r²SCAN+U run on Rb16MnFe15F48 (Fmmm) finished: total magnetic moment per atom = 0.01 μ_B/atom
DFT (LDA) run on ThCr2Si2C (P4/mmm) finished: total magnetic moment per atom = 0.00 μ_B/atom
DFT (r2SCAN) run on rock salt lanthanum monoarsenide finished: total magnetic moment per atom = 0.00 μ_B/atom
DFT (r2SCAN) run on lanthanum monogermanide (Cmcm) finished: total magnetic moment per atom = 0.00 μ_B/atom
DFT (r2SCAN) run on scandium trichloride (P-31m) finished: total magnetic moment per atom = 0.00 μ_B/atom
r²SCAN+rVV10 run on Ca3In2Br8 (C2/m) finished: total magnetic moment per atom = 0.00 μ_B/atom
DFT (r2SCAN) run on TmFeAl (Amm2) (remark: 4f moments left out) finished: total magnetic moment per atom = 0.24 μ_B/atom; vs observed: TmFeAl (MgZn2 type, P63/mmc): saturation moment per atom = 0.977 μB
DFT (r2SCAN) run on WRu3Si2 (P4/mmm) finished: total magnetic moment per atom = 0.00 μ_B/atom